With DFT-r2SCAN, we obtain for ramsdellite O₂Ti [Pnma] an electron effective mass along b of 1.6 m_e, an electron effective mass along the a axis of 2.8 m_e and a m_e* along c of 6.0 m_e. As measured, O2Ti (anatase, I41/amd) has an electron mass of 1 m_e (smallest effective mass, slightly oxygen-deficient) and an electron mass of 1 m_e (approximate).

Calculations on tetragonal AgAsFLa [P4/nmm] with DFT-r2SCAN yield a conduction-band effective mass parallel to the ab plane of 0.11 m_e and a m_e* along c of 1.2 m_e.

Calculations on triclinic CuO₆WZn₂ [P1] with DFT-r2SCAN yield an electron effective mass at 6° from [110] of 3.9 m_e, an electron effective mass at 6° from [11̄0] of 4.2 m_e and an electron effective mass at 7° from the normal to the ab plane of 30 m_e.

Calculations on C2H10N2O8P2Zn2 [C2/c] with r2SCAN+rVV10 yield an electron effective mass at 19° from the a axis of 0.52 m_e, an electron effective mass at 19° from the normal to the ab plane of 0.67 m_e and an electron effective mass along b of 0.83 m_e.